Q: What does PBE give for the (001) face of ordered Hf0.5Ti0.5O2 [P2/c, #13] (7.7 Å film)?
A: The CBM depth below vacuum is 3.77 eV.